Crystal, Symmetry, Case, Theory, "Shortest Pb–Se bond length, q = +2 [Å]", "Δr(Pb) from the lattice site, q = +2 [Å]", "Shortest Pb–Se bond length, q = +1 [Å]", "Δr(Pb) from the lattice site, q = +1 [Å]", "Shortest Pb–Se bond length, q = 0 [Å]", "Δr(Pb) from the lattice site, q = 0 [Å]"
MgZnSe2, P-4m2, "Pb on Zn's site, an ordered alloy", hybrid DFT (HSE06), 2.62, 0.02, 2.76, 0.02, 2.84, 0.03